Computed values

Task: estimate the r²SCAN result for Bi2Cu2ZrO4S2 [I4/mmm].
Answer: calculated minimum direct band gap with spin-orbit coupling 0.63 eV

Q: What does r2SCAN+rVV10 give for Rb2SrMgBi2 [Pmc21]?
A: The calculated minimum direct band gap with spin-orbit coupling is 0.09 eV.

Q: What does r²SCAN give for SrPdUO6 [P-31c]?
A: The calculated minimum direct band gap with spin-orbit coupling is 1.43 eV.

Task: estimate the r2SCAN+rVV10 result for Li2Hf(BO3)2 [P-3].
Answer: calculated minimum direct band gap with spin-orbit coupling 5.68 eV

Task: estimate the r2SCAN+rVV10 result for Cs3SrIn3I8 [R-3m].
Answer: calculated minimum direct band gap with spin-orbit coupling 3.06 eV

Task: estimate the r²SCAN result for stannic sulfate [P21/c].
Answer: calculated minimum direct band gap with spin-orbit coupling 3.80 eV

Q: What does r²SCAN give for Al2Te4O11 [P21/c]?
A: The calculated minimum direct band gap with spin-orbit coupling is 3.24 eV.

Q: What does r²SCAN give for KNa4SbO5 [C2/m]?
A: The calculated minimum direct band gap with spin-orbit coupling is 2.22 eV.

Q: What does r²SCAN give for Na2LaBiO4 [P2/m]?
A: The calculated minimum direct band gap with spin-orbit coupling is 2.30 eV.

Task: estimate the r²SCAN result for Li2PbSiS4 [I-42m].
Answer: calculated minimum direct band gap with spin-orbit coupling 1.83 eV
Measurements on Li2PbSiS4 (I-42m) find a band gap of 2.51 eV (tetragonal).

Task: estimate the r²SCAN result for SrBiO2(NO3) [Cm].
Answer: calculated minimum direct band gap with spin-orbit coupling 2.62 eV

Task: estimate the r²SCAN result for Sr2AgSbO6 [P21/c].
Answer: calculated minimum direct band gap with spin-orbit coupling 1.64 eV

Task: estimate the r²SCAN result for SrPaO2N [I4/mcm].
Answer: calculated minimum direct band gap with spin-orbit coupling 1.87 eV

Q: What does r2SCAN+rVV10 give for TaTe2Cl6 [P-1]?
A: The calculated minimum direct band gap with spin-orbit coupling is 1.02 eV.

Q: What does r2SCAN+rVV10 give for Rb4HI2Cl [P2/m]?
A: The calculated minimum direct band gap with spin-orbit coupling is 4.08 eV.

Q: What does r²SCAN give for Na3ThF7 [Cm]?
A: The calculated minimum direct band gap with spin-orbit coupling is 6.57 eV.

Task: estimate the r2SCAN+rVV10 result for In4I3Br [P2/c].
Answer: calculated minimum direct band gap with spin-orbit coupling 1.29 eV

Q: What does r2SCAN+rVV10 give for RbKPoSe4 [Cm]?
A: The calculated minimum direct band gap with spin-orbit coupling is 1.25 eV.

Q: What does r²SCAN give for KMg2ReN4 [Pmn21]?
A: The calculated minimum direct band gap with spin-orbit coupling is 2.95 eV.

Task: estimate the r2SCAN+rVV10 result for K2PbGeBr6 [R3].
Answer: calculated minimum direct band gap with spin-orbit coupling 1.33 eV

Q: What does r2SCAN+rVV10 give for Cs2Ag2BaI6 [C2/m]?
A: The calculated minimum direct band gap with spin-orbit coupling is 2.92 eV.

Q: What does r2SCAN+rVV10 give for BiMgSe2I [C2/m]?
A: The calculated minimum direct band gap with spin-orbit coupling is 1.46 eV.

Task: estimate the r2SCAN+rVV10 result for RbLi2TaSe4 [Ama2].
Answer: calculated minimum direct band gap with spin-orbit coupling 2.42 eV

Q: What does r2SCAN+rVV10 give for RbLiTeCl6 [P312]?
A: The calculated minimum direct band gap with spin-orbit coupling is 2.97 eV.